Computed values

low-cristobalite SiO2(101) carrying 4.9 single (Q³) SiOH groups per 100 Å², reaction O-SiH2I* + N2O → O-SiHI(OH)* + N2 (oxidant's insertion; following O-H* + SiH2I2 → O-SiH2I* + HI; the grafted Si is bonded to one O of the surface), 1.63 nm² cell by transition-state theory on r2SCAN+rVV10 (remark: not checked against measurements) → base-10 logarithm of the forward reaction rate constant (s⁻¹) from the adsorbed complex at 300 °C -3.3, base-10 logarithm of the forward reaction rate constant (s⁻¹) from the adsorbed complex at 400 °C -1.0
β-Si3N4(10-10) with 4.5 NH2 and 4.5 NH per nm², etch step (*N)3Si(NH2) + HCl(g) → (*N)3SiCl + NH3(g) (HCl replacing NH2), 1.32 nm² cell by transition-state theory on HSE06-D3(BJ)//r2SCAN+rVV10 with a ωB97M-V cluster correction (remark: r2SCAN+rVV10 missed its lab check on barriers; a higher saddle may lie on the way; a lower path may exist; a proton is already shared or passed in the adsorbed state; the saddle covers only a later part of the step) → log10 k (k in s⁻¹, reaction from the adsorbed state, 25 °C) -11.5, log10 k (k in s⁻¹, reaction from the adsorbed state, 250 °C) -1.1, log10 k (k in s⁻¹, reaction from the adsorbed state, 600 °C) 4.3